With DFT (PBE), we obtain for Li₂TaNbO₆ in C2 (+0.5% axial strain in the [010] direction) (remark: doubtful) an electron effective mass of 4.00 m₀.

With DFT (PBEsol), we obtain for Zn₂GaAl₃O₈ in R3̄m (fixed Zn₂InAl₃O₈ cell) an electron effective mass of 0.29 m₀.

With GFN1-xTB (tight binding), we obtain for SiGe in R3m ((112̄0) biaxial strain, ε = -0.5%) (remark: doubtful: the gap is so narrow that the bands may be inverted) an electron effective mass of 0.30 m₀.

With DFT (PBEsol), we obtain for Mg3Zn5O8 in Cm (-0.75% biaxial strain in the (100) plane) an electron effective mass of 0.23 m₀.

Calculations on Ba₂AlTaO₆ in P4/mmm with DFT (LDA) (remark: doubtful) yield an electron effective mass of 0.40 m₀.

With PBEsol+D3(BJ), we obtain for HgC₂Se₂ in Pc (remark: doubtful) an electron effective mass of 0.70 m₀.

Calculations on Sc₅InN₆ in C2/m with RPBE yield an electron effective mass of 0.41 m₀.

Calculations on TaO₂H in P4/mmm with DFT (PBE) yield an electron effective mass of 0.48 m₀.

Calculations on BVO₄ in I4̄ (+1.6% axial strain in the [110] direction) with DFT (PBE) yield an electron effective mass of 2.56 m₀.

Calculations on cubic perovskite CaHfO3 in Pm-3m with revTPSS yield an electron effective mass of 0.49 m₀.

Calculations on anhydrite II (CaSO₄) with mBJ yield an electron effective mass of 2.60 m₀.

With DFT (r2SCAN), we obtain for Al₄AsPSb₂ in Fmm2 (remark: doubtful) an electron effective mass of 0.31 m₀.

With DFT (PBEsol), we obtain for CdMnGeO₄ in Imma (remark: doubtful: the gap is so narrow that the bands may be inverted) an electron effective mass of 0.21 m₀.

Calculations on La₄LuSc₃O₁₂ in P1̄ ([010], [100] shear strain component = +4.5%) with DFT (r2SCAN) yield an electron effective mass of 1.47 m₀.

With optB86b-vdW, we obtain for Zr₃SiO₈ in P2/m an electron effective mass of 0.72 m₀.

Calculations on WMo₃Te₈ in P6̄m2 (+2% axial strain in the [0001] direction) with rev-vdW-DF2 yield an electron effective mass of 0.52 m₀.

With GLLB-SC, we obtain for 2H-AlN an electron effective mass of 0.32 m₀.

Calculations on zinc-blende AlP in F4̄3m ((110) biaxial strain, ε = +1.6%) with DFT (PBEsol) (remark: doubtful) yield an electron effective mass of 0.32 m₀.

With PBE+D3(BJ), we obtain for Ga₈Se₅S₃ in P3m1 an electron effective mass of 0.17 m₀.

Calculations on Al3TaO7 in Cmmm with DFT (PBEsol) yield an electron effective mass of 0.32 m₀.

Calculations on pyrite-type PtP₂ in Pa3̄ (+3% biaxial strain in (001), no Poisson relaxation) with DFT (r2SCAN) yield an electron effective mass of 0.19 m₀.

Calculations on cubic Li₂S with r2SCAN+D3(BJ) yield an electron effective mass of 0.39 m₀.

Calculations on Y₃Sc₂Ga₃N₈ in Cm (fixed Y₃Sc₂In₃N₈ cell) with DFT (r2SCAN) yield an electron effective mass of 0.38 m₀.

With DFT (PBEsol), we obtain for TlLaAsCl in R3m (remark: doubtful) an electron effective mass of 1.79 m₀.

Calculations on MgZnSe₂ in Cm ((100) biaxial strain, ε = -1.6%) with LAK yield an electron effective mass of 0.20 m₀.

With DFT (PBE), we obtain for Sr₃Ti₂SnO₉ in P4/mmm (under uniaxial strain of -2.4% in the [001] direction, other dimensions fixed) an electron effective mass of 0.61 m₀.

Calculations on Nb2S5 in Pbam with SCAN yield an electron effective mass of 0.47 m₀.

Calculations on Ge2SeTe in Cm (+1% biaxial strain in the (010) plane) with DFT (PBEsol) yield an electron effective mass of 0.22 m₀.

With DFT (r2SCAN), we obtain for Zn4HfSiO8 in I-4 an electron effective mass of 0.36 m₀.

With DFT (PBE), we obtain for WMo₃O₁₂ in Pm ([100], [001] shear strain component = +5.4%) an electron effective mass of 0.90 m₀.

With PW91, we obtain for LaYO₃ in C2/m ((001) biaxial strain, ε = -3%) an electron effective mass of 1.37 m₀.

With PBE+D3, we obtain for SnGe₃O₈ in Cmmm an electron effective mass of 0.21 m₀.